DFT results

| Crystal | Symmetry | Case | Theory | Remark | Minimum nickel–arsenic separation r_min [Å] | Distance from Ni to each of its 2nd to 4th closest As neighbours [Å] |
|---|---|---|---|---|---|---|
| zinc-blende InAs | F-43m, cubic | nickel on the indium site (Ni(In)), uncharged, 3 unpaired e⁻ | GGA-PBEsol | from a small supercell, whose images affect the defect strongly | 2.34 | 2.34 |